MnCo2Ga3 (P4/mmm) by r2SCAN meta-GGA -> elongation ratio of the Wulff shape 1, ECS flatness 1.039, average surface energy of the equilibrium crystal shape 1.39 J/m2, E_form (5 nm NP) -0.034 eV per atom, ECS sphericity 0.91
tetragonal ZnInAlTe4 (I-4, #82) by the study of doping limits (r2SCAN+rVV10, against HSE06's band edges) -> n-type Fermi-level pinning position below the conduction band edge 0.37 eV, E_pin(p-type) − E_VBM 0.55 eV, lower of the n-type and p-type doping limits 0.37 eV
orthorhombic Cs2Pd3Se4 (Fmmm, #69) by r2SCAN+rVV10 -> incompressibility 26 GPa
TiNb4C4 (C2/m), (101) surface by RPBE (remark: on (101), next to Nb) -> RPBE activation energy for NH3 dissociation from the gas phase 0.05 eV, dissociation barrier of adsorbed NH3 (RPBE) 0.68 eV, RPBE transition-state energy for NH3 dissociation 0.052 eV, RPBE dissociative adsorption energy of NH3 (adjacent fragments) -2.57 eV
DyMgAg (P-62m) by r2SCAN meta-GGA -> G-modulus 19 GPa, tensile modulus 52 GPa
trigonal Bi4As2Te3 (P-3m1, #164) by rev-vdW-DF2 -> density ρ 8.07 g/cc
Hf5ZrON4 (Cm) by r2SCAN meta-GGA -> cohesive energy of the solid 7.25 eV per atom, density of states at the Fermi energy 0.343 per eV per atom
monoclinic Ge2TeSe (Pm, #6) by r2SCAN+rVV10 -> computed electronic band gap 0.00 eV
tetragonal Mn3Co4Al (I4/mmm, #139), (104) face by r2SCAN meta-GGA -> surface energy 2.57 J/m2
ZnZrNb2O8 (P2) by r2SCAN meta-GGA -> V/N 11.6 Å^3/atom
rhombohedral MgSnN2 (R-3m, #166) by r2SCAN+rVV10 -> density ρ 6.38 g/cc, formation energy with respect to competing phases 38 meV/atom, cohesive energy of the solid 4.24 eV per atom
monoclinic KNb4Sb5O18 (Cm, #8), (010) face by HSE06, as a correction to r2SCAN+rVV10 -> IP_HSE06 7.84 eV, E_vac − EC (HSE06) 4.34 eV
cubic Ca4Rh7Sb6 (Im-3m, #229), neutral vacancy on the Ca sublattice (V_Ca), Ca-rich by r2SCAN meta-GGA -> formation enthalpy 3.01 eV
orthorhombic AgPTe (Pnma, #62), (011) face by r2SCAN meta-GGA -> surface energy 0.14 J/m2
hexagonal Th2RuAl3 (P63/mmc, #194), (11-20) face by r2SCAN meta-GGA -> surface energy 1.47 J/m2
cubic Hf3Al2N (P4132, #213), (110) face by r2SCAN meta-GGA -> work function Φ 3.89 eV
tetragonal Zr5Ga3 (I4/mcm, #140) by r2SCAN meta-GGA -> formation energy per atom -0.59 eV per atom
Ba2NiUO6 (Fm-3m), interstitial Cu by r2SCAN+U -> binding energy of a single interstitial Cu atom -2.86 eV, ΔV_rel(Cu_i) 17.9 Å³, M_tot(host cell + one Cu atom) − M_tot(host cell) 1 μ_B
tetragonal CsI2 (I4/mmm, #139) by G0W0@r2SCAN (with r2SCAN's spin-orbit coupling added) -> smallest direct bandgap in single-shot GW (G₀W₀) with spin–orbit effects 2.92 eV, smallest vertical gap minus band gap by single-shot GW including spin-orbit effects 0.05 eV
monoclinic ErMoB3 (P21/m, #11), (10-1) face by the study of adsorption in BEEF-vdW (on RPBE's structures) -> standard deviation of the hydrogen adsorption energy over the BEEF-vdW ensemble 0.14 eV, σ(E_ads) of CO from the BEEF-vdW ensemble 0.41 eV, BEEF-vdW ensemble spread of the difference between the H* and CO* binding energies 0.30 eV
rhombohedral MgTiN2 (R-3m, #166), Bi substituting for Ti (Bi_Ti) by the study of a defect (r2SCAN, against HSE06's band edges) -> defect formation energy at mid-gap under the most favorable growth conditions 4.83 eV
cubic Ni3RhGe8 (Pm-3m, #221) by r2SCAN meta-GGA -> formation energy per atom -0.16 eV per atom
triclinic CuCd16Sn15As24P8 (P1, #1) by r2SCAN+rVV10 -> formation energy per atom -0.14 eV per atom
ZrSe2S (P21/m) by r2SCAN+rVV10 -> total magnetic moment per atom 0.00 μB/atom